formula	symmetry	case	theory	remark	formation enthalpy [eV/atom]	expt.
RuCo3NiSi10	Imm2	-	r²SCAN	-	-0.39	-
SnGeSiO6	P2	-	MACE-MPA-0 (machine-learned potential)	-	-2.04	-
ZrMoSe3Te	P3m1	-	LDA	doubtful: it includes the strain energy of another functional's geometry	-0.75	-
lead hafnate (PbHfO3)	Amm2	-	revPBE	doubtful: it includes the strain energy of another functional's geometry	-2.38	-
BaSnHf2O6	Amm2	-	PBEsol	doubtful: it includes the strain energy of another functional's geometry	-3.04	-
ZrMo2Nb2N5	Imm2	-	r²SCAN	doubtful: it includes the strain energy of another functional's geometry	-0.92	-
GeBiSbTe4	I-4m2	-	LDA	doubtful: it includes the strain energy of another functional's geometry	0.01	-
γ-copper iodide	F-43m	-	PBE+D3(BJ)	-	-0.28	formation enthalpy = -67.8 kJ/mol (298.15 K)
Na2BiSbO6	R3	-	r²SCAN	doubtful: it includes the strain energy of another functional's geometry	-1.49	-
HfSSe	P3m1	P3m1 atomic arrangement with 25% mixed pairs	LDA	doubtful: it includes the strain energy of another functional's geometry	-1.51	-
Ho4Mn3B6	R-3m	-	PBE	-	-0.38	-
HgMnF4	P-43m	-	PBEsol	-	-1.63	-
Mn6RuPtN2	P4/mmm	-	WC	doubtful: it includes the strain energy of another functional's geometry	-0.30	-
BaPbNb2O6	P4/mmm	-	vdW-DF-C09	doubtful: it includes the strain energy of another functional's geometry	-2.72	-
In3Ga2AlP6	Cm	-	r²SCAN	doubtful: it includes the strain energy of another functional's geometry	-0.45	-
Li3AlGa2S6	-	two-dimensional crystal	PBE	doubtful: it includes the strain energy of another functional's geometry	-0.91	-
Pt7Cu3	C2	-	r²SCAN	doubtful: it includes the strain energy of another functional's geometry	-0.07	-
niobium pentachloride (NbCl5)	Immm	-	PBE	doubtful: it includes the strain energy of another functional's geometry	-0.88	NbCl5 (C2/m): formation enthalpy = -1.377 eV/atom (298 K)
AlScO3	C2/m	-	PBEsol	-	-3.36	-
Hg4S3Se	Pm	-	PET-OMat-S (machine-learned potential)	-	-0.14	-
La2AgInSb4	P-4m2	-	PET-OMAD-S (machine-learned potential)	doubtful: it relaxed to a cell whose proportions differ from the given one's by over 8%	-0.64	-
Pb4SSe2Te	Pmm2	-	MACE-MPA-0 (machine-learned potential)	-	-0.51	-
La2CuGa	P4/mmm	-	MACE-MPA-0 (machine-learned potential)	-	-0.36	-
SnC2O6	C222	-	PBE	-	-0.97	-